Computed values

r²SCAN gives a Bi dopant on a Sn site (BiSn) (site 4 of 6) in Sn$_{2}$GeSi in Pm (substituted fraction x = 1/12) an a-axis length of 7.497 Å, a length of lattice vector b of 4.315 Å, a lattice constant c of 10.54 Å, an average bond length at the dopant site (4 nearest neighbors) of 2.835 Å and a per-atom volume change ΔV/V$_{0}$ of 1.600 %.

r2SCAN+D3(BJ) gives a neutral Ta vacancy defect (VTa) in HfZrTa$_{2}$Te$_{8}$ in P$\bar{3}$m1 (36-atom supercell, elemental reference states) an E$_{form}$ of 1.89 eV.

HSE06 gives Mg$_{4}$ZrTi$_{3}$O$_{12}$ in P$\bar{1}$ (remark: doubtful) a conduction-band effective mass of 0.98 m₀.

r2SCAN+SOC gives a neutral Mg vacancy defect (VMg) in Mg$_{2}$Pt$_{5}$Sb in Pbam (32-atom supercell, elemental reference states) (remark: doubtful: it includes the strain energy of another functional's geometry) an E$_{form}$ of 2.03 eV.

r²SCAN predicts that a neutral As vacancy defect (VAs) (next to 3 Al and 1 In) in InAl$_{3}$As$_{4}$ in I2$_{1}$2$_{1}$2$_{1}$ (periodic cell with 32 atoms) has an average nearest-neighbor outward relaxation at the defect site of -0.132 Å and a displacement d$_{max}$ of the most displaced host atom of 1.009 Å.

HSE06 predicts that TiPtSi$_{2}$ in Pmn2$_{1}$ (remark: doubtful: it includes the strain energy of another functional's geometry) has a formation energy per atom of -0.63 eV per atom.

SevenNet-l3i5+D3(BJ) (machine-learned potential) predicts that ZnRe2O8 in P-3m1 (remark: without LO-TO splitting) has a highest phonon wavenumber at q = 0 (without LO–TO splitting) of 1010 cm-1.

GGA-PBEsol gives Sr$_{2}$Pd$_{4}$As$_{3}$ in C2 an electronic density of states near the Fermi level (within about 0.4 eV) of 0.426 states/eV per atom.

HISS+SOC predicts that YHI$_{2}$ in R3m has a calculated bandgap energy of 3.85 eV.

LDA predicts that the (101) surface of K2RuCl4Br2 in I4/mmm (11.4 Å film) has a net magnetic moment μ of 0.22 Bohr magnetons per atom.

MS1 gives Pb substituting for Al (8-fold site) in Rh3CoAl4 in P4/mmm (1 in 16) (remark: doubtful) a net spin magnetization integrated over the cell of 3.727 μ_B.

r²SCAN predicts that a neutral Pt vacancy in Pt2AuCu5 in I4/mmm (32-atom cell) has an electronic density of states near the Fermi level (within about 0.4 eV) of 0.363 states/eV per atom.

r2SCAN+SOC gives the (110) surface of ScZr4N5 in I4/m (15.2 Å film) (remark: doubtful: it includes the strain energy of another functional's geometry) a surface energy per unit area of 2.35 J/m2.

LDA gives a (110)-oriented V$_{2}$Sn surface in I4/mmm (6.9-Å-thick slab) (remark: doubtful: it includes the strain energy of another functional's geometry) a surface energy per unit area of 1.82 J/m2.

r2SCAN-L gives Ga substituting for Al (next to 6 Al and 8 Ru) in Ru3AuAl4 in Pmmm (1 in 16) an electronic density of states near the Fermi level (within about 0.4 eV) of 0.262 states/eV per atom.

HSE06 predicts that a (001)-oriented VAlO$_{3}$ surface in P2$_{1}$/m (14.0-Å-thick slab) (remark: not the ground state) has a calculated bandgap energy of 2.93 eV.

EAM (force field) predicts that Pt$_{3}$Ni$_{2}$Au in P4/mmm has a Voigt–Reuss–Hill shear modulus of 43.38 GPa, a modulus of elasticity (Hill average) of 121.5 GPa, an elastic stiffness coefficient c$_{11}$ of 300.4 GPa, an elastic stiffness coefficient c$_{12}$ of 169.2 GPa, an elastic stiffness coefficient c$_{13}$ of 190.3 GPa and an elastic stiffness coefficient c$_{33}$ of 196.2 GPa.

GGA-PBEsol predicts that a (001)-oriented Ta$_{2}$AlO$_{6}$ surface in P4$_{2}$/mnm (13.4-Å-thick slab) has a surface energy per unit area of 1.96 J/m2.

rev-vdW-DF2 predicts that a (0001)-oriented Mg$_{2}$RuIn surface in P6$_{3}$/mmc (4.2-Å-thick slab) has a WF of 3.50 eV.

LAK predicts that a 2D slab of SnSSe in P6$_{3}$mc (number of layers: 4) has a conduction-band effective mass of 0.35 m₀.

rVV10 predicts that Mn on a lattice site (MnSe) in t-elemental selenium (Mn doping level: 11.1%) has an a-axis length of 3.763 Å, a lattice constant c of 5.803 Å, an average bond length at the dopant site (2 nearest neighbors) of 2.508 Å and a per-atom volume change ΔV/V$_{0}$ of -11.38 %.

GAM gives the (100) surface of Cd5S2Te3 in Imm2 (8.8 Å film) (remark: doubtful: it includes the strain energy of another functional's geometry) a surface energy per unit area of 0.20 J/m2.

mBEEF predicts that a Pt dopant on a Cu site (PtCu) (site 2 of 2) in SrCu in P6$_{3}$/mmc (substituted fraction x = 1/16) (remark: doubtful: it includes the strain energy of another functional's geometry) has a ΔE$_{sub}$ of -1.68 eV.

HSE06 gives a (110)-oriented TiPt surface in P4/mmm (5.9-Å-thick slab) an electronic density of states near the Fermi level (within about 0.2 eV) of 1.053 states/eV per atom.

HSE06 predicts that a Si dopant on a Ti site (SiTi) in α-TiCr$_{2}$ (substituted fraction x = 1/8) has a ΔE$_{sub}$ of -0.02 eV.

HISS predicts that FeCo$_{3}$Ni$_{12}$ in Amm2 (remark: doubtful: the run may have ended in a false, metastable or unconverged electronic or spin state) has a net magnetic moment μ of 1.15 Bohr magnetons per atom.

PET-MAD-S 1.6 (machine-learned potential) predicts that Y8P4Te3Se in Imm2 has a polycrystalline shear wave velocity of 2.805 km s⁻¹ and a Debye temperature from elastic constants of 313.5 K.

r²SCAN gives N substituting for O (6-fold site) in Sr6NbO8 in I4/mmm (1 in 16) an a-axis length of 7.178 Å, a lattice constant c of 10.16 Å, an average bond length at the dopant site (6 nearest neighbors) of 2.512 Å and a per-atom volume change ΔV/V$_{0}$ of 1.289 %.

HSE06 predicts that a (100)-oriented SrRuIrSi$_{2}$ surface in I$\bar{4}$m2 (10.4-Å-thick slab) has a calculated bandgap energy of 0.00 eV.

HSE12s predicts that a (001)-oriented MgLa$_{2}$ surface in Cmcm (8.6-Å-thick slab) (remark: doubtful: it includes the strain energy of another functional's geometry) has a surface energy per unit area of 0.81 J/m2.

HSEsol predicts that a (110)-oriented Na$_{2}$LiRhH$_{6}$ surface in Fm$\bar{3}$m (10.2-Å-thick slab) has an ionization potential (IP) of 6.24 eV.

r²SCAN gives HfTi$_{3}$CrC$_{5}$ in R3m (remark: doubtful: a missing or small moment may come from starting with too little spin, or none) an electronic density of states near the Fermi level (within about 0.4 eV) of 0.362 states/eV per atom.